First-principles data

Crystal; Case; Method; Remark; Energy relative to the wurtzite phase [meV per formula unit]
rock salt Zn0.67Mg0.33O with Y on 8.33% of the cation sites and compensating vacancies on 4.17% of the cation sites; stress-free, one quasi-random Zn26Mg16Y4O48 cell; HSE06 on r2SCAN+rVV10 geometries; the same calculation in r2SCAN+rVV10 missed its lab check; 43.5
layered hexagonal phase of Al0.67Sc0.33N with an yttrium cation fraction of 8.33%, constrained to stay flat; fully relaxed, single Al28Sc16Y4N48 SQS; HSE06 on r2SCAN+rVV10 geometries; not checked against measurements; 86.4
layered hexagonal phase of Al0.83Sc0.17N with an yttrium cation fraction of 2.08%, constrained to stay flat; fully relaxed, single Al39Sc8YN48 SQS; r2SCAN+rVV10; not checked against measurements; 146.7
NaCl-type AlN with Yb substituting 16.7% of the cations; fully relaxed, single Al40Yb8N48 SQS; r²SCAN; the same calculation in r2SCAN+rVV10 missed its lab check; 370.9
rocksalt-structured AlN with 8.33% of its cation sites taken by Mg and 8.33% by Ti; fully relaxed, single Al40Mg4Ti4N48 SQS; HSE06 on r2SCAN+rVV10 geometries; the same calculation in r2SCAN+rVV10 missed its lab check; 186.3
Ca-Ta codoped zincblende GaN with 4.17% and 2.08% of the cations replaced, respectively; fully relaxed, single Ga45Ca2TaN48 SQS; GGA-PBEsol; not checked against measurements; 27.5
zb-AlN:Er with Er on 50% of cation sites; fully relaxed, single Al24Er24N48 SQS; r2SCAN+rVV10; not checked against measurements; 154.3
Li-Ga co-doped h-BN-like ZnO (8.33% Li, 8.33% Ga of cation sites), constrained to be planar; fully relaxed, single Zn40Li4Ga4O48 SQS; HSE06 on r2SCAN+rVV10 geometries; not checked against measurements; 92.6
Ca-Hf co-doped h-BN-like AlN (4.17% Ca, 4.17% Hf of cation sites), constrained to be planar; fully relaxed, single Al44Ca2Hf2N48 SQS; r²SCAN; not checked against measurements; 207.5
layered hexagonal phase of AlN with a neodymium cation fraction of 33.3%, constrained to stay flat; fully relaxed, single Al32Nd16N48 SQS; HSE06 on r2SCAN+rVV10 geometries; not checked against measurements; 273.9
zb-GaN:Dy with Dy on 8.33% of cation sites; fully relaxed, single Ga44Dy4N48 SQS; r2SCAN+rVV10; not checked against measurements; 24.5
layered hexagonal phase of GaN with a scandium cation fraction of 45.8%, constrained to stay flat; fully relaxed, single Ga26Sc22N48 SQS; HSE06 on r2SCAN+rVV10 geometries; not checked against measurements; 117.5
Na-Al codoped zincblende ZnO with 16.7% and 16.7% of the cations replaced, respectively; fully relaxed, single Zn32Na8Al8O48 SQS; HSE06 on r2SCAN+rVV10 geometries; not checked against measurements; 5.4
NaCl-type GaN with Y substituting 16.7% of the cations; fully relaxed, single Ga40Y8N48 SQS; HSE06 on r2SCAN+rVV10 geometries; the same calculation in r2SCAN+rVV10 missed its lab check; 678.5
rock salt AlN; fully relaxed cell; r²SCAN; the same calculation in r2SCAN+rVV10 missed its lab check; 342.2
NaCl-type GaN with Sc substituting 20.8% of the cations; fully relaxed, single Ga38Sc10N48 SQS; r2SCAN+rVV10; this method missed its lab check; 532.3